Calculations on the etch step *Al + *NH2 + HF(g) → *Al-F + NH3(g) (HF turning NH2 into NH3; once the site has reacted with 1 HF) on AlN(10-10), with one OH on each top Al and one H on each top N (0.93 nm² cell) with r2SCAN+rVV10 (remark: the surface is metastable, as it has a lower form) yield a Al-F distance in the product between the atoms that were meant to bond of 3.73 Å.